Computed values

Compound  Space group  Case  Functional  Remark  Result
amorphous Ta2O5 between TiN(001) electrodes with 5.2 more O per nm²  -  O atom (bonded to 1 Al at 1.79 Å and 1 Ta at 1.87 Å with an angle of 144°; bonded to the added Al; 2.0 Å into the amorphous Ta2O5 from the electrode's outer plane) at Al on Ti's site (0.3 Å outside the electrode's outer plane) in a stack  r2SCAN ΔSCF  atoms' shifts narrowly missed their lab check; one small model of the interface; the oxide's binding energies are probably too high  core-level O 1s binding energy (from the Fermi level, calibrated to one measured line) 529.82 eV
orthorhombic PbZrO3 (lead zirconium oxide)  Pbam  Ru_Zr  r2SCAN with HSE06 band edges  less sure for a partly filled d or f shell; the host's gap is unsure  transition level above valence band (+1/0) 1.73 eV; transition level below conduction band (+1/0) 2.12 eV; transition level above valence band (0/-1) 2.29 eV; transition level below conduction band (0/-1) 1.56 eV; transition level above valence band (-1/-2) 2.74 eV; transition level below conduction band (-1/-2) 1.11 eV
amorphous In-Ga oxide (In:Ga = 1:2)  -  Ga atom (with a share of the trapped electrons; neighbours O at 1.89, 1.93 and 1.95 Å; nearest metal In at 2.71 Å; 1.59 Å from the defect) at an O vacancy (charge 0; the missing O was bonded to 1 In and 2 Ga; nearest metals Ga at 1.6 Å, In at 1.7 Å, Ga at 1.9 Å, Ga at 3.0 Å and Ga at 3.4 Å)  r2SCAN ΔSCF  not checked against measurements; a learned potential made the glass  core-level Ga 2p binding-energy shift (relative to its element's mean in the defect-free film) -0.38 eV
cubic gallium(III) arsenide  -  Bi_Ga, total spin moment of 0 μB in the +2 charge state and 1 μB in the +1 charge state  r2SCAN  such values missed their lab check  relaxation energy (charge +2, from the geometry of charge +1) 0.11 eV; Huang Rhys factor (charge +2, from the geometry of charge +1) 5.3; effective phonon energy (charge +2, along the +2/+1 configuration coordinate) 20 meV; relaxation energy (charge +1, from the geometry of charge +2) 0.12 eV; Huang Rhys factor (charge +1, from the geometry of charge +2) 5.5; effective phonon energy (charge +1, along the +2/+1 configuration coordinate) 20 meV